Calculated properties

Within PBEsol+D3, MgCdZn2O4 (Ima2) is found to have a mh* (harmonic average over directions) of 0.594 m_0 and a ΔE relative to the Pm configuration of -1.232 meV per atom.
A sheet of HgI2 was studied in PBE (remark: doubtful), where its mh* (harmonic average over directions) equals 0.927 m_0.
GeSi2O6 (C222) (+2% biaxial strain in the (100) plane) was studied in PBEsol (remark: doubtful), where its mh* (harmonic average over directions) equals 2.629 m_0.
Within PBE, HZO (#115) (under +3.38% shear between [110] and [001]) (remark: doubtful) is found to have a mh* (harmonic average over directions) of 1.649 m_0.
elpasolite Cs₂NaSbCl₆ was studied in optB88-vdW, where its mh* (harmonic average over directions) equals 2.124 m_0.
KLiTa₂O₆ (#38) was studied in PBE (remark: doubtful), where its mh* (harmonic average over directions) equals 1.742 m_0.
BaSnTi2O6 (Amm2) was studied in PBEsol (remark: doubtful), where its mh* (harmonic average over directions) equals 2.299 m_0.
lithium metasilicate (#36) was studied in PBE, where its mh* (harmonic average over directions) equals 2.402 m_0.
Within PBEsol, YNbO4 (P-4m2) (at 16 GPa) is found to have a mh* (harmonic average over directions) of 1.287 m_0.
Sr₂ZnN₂ (#139) (+2% biaxial strain in (100), no Poisson relaxation) was studied in GLLB-SC (remark: doubtful), where its mh* (harmonic average over directions) equals 1.140 m_0.
Within PBEsol, Y₅GaN₆ (#187) is found to have a mh* (harmonic average over directions) of 0.305 m_0, a G_Hill of 43.45 GPa, a polycrystalline Young's modulus (Hill) of 117.9 GPa and a νH of 0.357.
Within PBEsol, YScGaN₃ (#44) is found to have a mh* (harmonic average over directions) of 0.437 m_0.
Within PBE, MgPb₂S₂Se (#44) (biaxial ε∥ = +1.5%, (100) plane) (remark: doubtful) is found to have a mh* (harmonic average over directions) of 0.348 m_0.
elpasolite Rb₂KBiF₆ was studied in WC, where its mh* (harmonic average over directions) equals 1.960 m_0.
A two-dimensional structure of indium monosulfide (uniaxially strained in-plane by +3.2%, normal to a shortest lattice vector, remaining dimensions unchanged) was studied in LDA (remark: doubtful), where its mh* (harmonic average over directions) equals 3.571 m_0.
InGaAl₂N₄ (#111) (+1.6% axial strain along [001] at fixed cross-section) was studied in PBEsol (remark: doubtful), where its mh* (harmonic average over directions) equals 0.459 m_0.